DFT results

Q: What does DFT-r2SCAN give for hexagonal Ba1 Ge4 Pd6 [P-6m2]?
A: The electronic density of states near the Fermi level (within about 0.4 eV) is 0.411 states/eV per atom.

Q: What does DFT-r2SCAN give for Ag_Ni^× (4-fold site) in tetragonal Ag1 Ni5 Te8 [I-4m2] (calculated in a cell of 28 atoms)?
A: The electronic density of states near the Fermi level (within about 0.4 eV) is 0.599 states/eV per atom.

Q: What does DFT-PBEsol give for Rh_Au^× in cubic Au1 Nb6 Rh1 [Pm-3] (calculated in a cell of 32 atoms)?
A: The electronic density of states near the Fermi level (within about 0.4 eV) is 1.016 states/eV per atom.

Q: What does r2SCAN+D3(BJ)-ATM give for Zn_i^× in triclinic N4 Zn1 Zr8 [P-1] (calculated in a cell of 26 atoms)?
A: The electronic density of states near the Fermi level (within about 0.4 eV) is 0.447 states/eV per atom.

Q: What does DFT-r2SCAN give for Hf substituting for W in WAl5 [P6322] (1 in 6)?
A: The electronic density of states near the Fermi level (within about 0.4 eV) is 0.227 states/eV per atom.

Q: What does DFT-PBEsol give for Pd20AgAu3 [I4/mmm]?
A: The electronic density of states near the Fermi level (within about 0.4 eV) is 1.449 states/eV per atom, the highest Gamma-point phonon wavenumber of the calculated cell is 227.6 cm-1 and the mixing energy relative to Pd5Au and Pd5Ag in the P4/mmm structure is -2.715 meV/atom.

Q: What does DFT-r2SCAN give for tetragonal Hf3 Mo4 N4 Ti1 [I4mm]?
A: The electronic density of states near the Fermi level (within about 0.4 eV) is 0.435 states/eV per atom, the Hill shear modulus is 150.5 GPa, the isotropic Young's modulus in the Voigt–Reuss–Hill (VRH) scheme is 379.9 GPa, the mixing energy relative to HfMoN and TiMoN in the P4/nmm structure is 13.28 meV/atom, the Poisson's ratio from the Hill-averaged bulk and shear moduli is 0.262 and the polycrystalline longitudinal sound velocity is 6.508 km/s.

Task: estimate the DFT-PBEsol result for O_N (site 4 of 5) in triclinic C1 Hf8 N5 [P1] (1 of 10 replaced).
Answer: electronic density of states near the Fermi level (within about 0.4 eV) 0.448 states/eV per atom

Q: What does MS-PBEl give for P_Se (3-fold site) in monoclinic B1 Cu1 Se2 [C2/m] (1 of 16 replaced)?
A: The electronic density of states near the Fermi level (within about 0.4 eV) is 0.235 states/eV per atom.

Task: estimate the DFT-r2SCAN result for Vac_Si^× (next to 4 Si, 4 Ta and 4 Ti) in monoclinic Si3 Ta1 Ti2 [P2/m] (calculated in a cell of 36 atoms).
Answer: electronic density of states near the Fermi level (within about 0.4 eV) 0.561 states/eV per atom

Q: What does DFT-PBEsol give for Ni_Mn^× in orthorhombic Fe2 Mn1 Ni2 Pt1 [Pmmm] (calculated in a cell of 36 atoms)?
A: The electronic density of states near the Fermi level (within about 0.4 eV) is 1.016 states/eV per atom, the near-EF spin polarization is 4.14 %, the total magnetic moment per cell is 4.449 Bohr magnetons and the highest spin moment of any atom is 2.995 Bohr magnetons.

Task: estimate the DFT (LDA) result for Vac_N^× (next to 6 Ta) in hexagonal Mo1 N3 Ta2 [P-6m2] (calculated in a cell of 24 atoms).
Answer: electronic density of states near the Fermi level (within about 0.4 eV) 0.378 states/eV per atom